First-principles data

amorphous Al2O3 with 7.2 OH per nm², reaction O-[C4H12NSi]* + MoCp2H2 → O-MoH(C5H5)2* + [C4H12NSi]H (MoCp2H2 = bis(cyclopentadienyl)dihydridomolybdenum) at a full inhibitor layer of bis(dimethylamino)dimethylsilane (bound by SiMe2(NMe2)2 + H* → SiC4H12N* + C2H7N; 1.8 per nm²), 1.11 nm² cell, gas at 10 Pa
functional: transition-state theory on optB88-vdW//r²SCAN+rVV10
remark: not checked against measurements; from a constrained structure, not a true saddle; one patch of a glass that a learned potential made; the slab has a lower form; the true top may be higher; with estimated vibrations
log10 of the first-order rate constant for reaction of the adsorbed species, in s⁻¹, at 250 °C: -15.8

bcc W(110) with one adsorbed Al atom per cell, 114 Å² surface cell
functional: r²SCAN
remark: not checked against measurements
k∥-conserving fraction of electron reflection: 0.74
fraction of electrons reflected into a different band: 0.18

pair of neutral Sb and Xe atoms in vacuum, lowest electronic state found
functional: scalar-relativistic r²SCAN
excitation energy from the lowest to the next electron configuration found at 2.8 Å: 0.14 eV
excitation energy from the lowest to the next electron configuration found at 3 Å: 0.61 eV

AlHCl* → AlCl* + H* on Al/Sc-terminated Al$_{3}$Sc(111)
functional: r²SCAN+rVV10//rev-vdW-DF2
remark: this method puts whole depositions too far uphill
reaction energy at infinite separation of the adsorbed species: -0.26 eV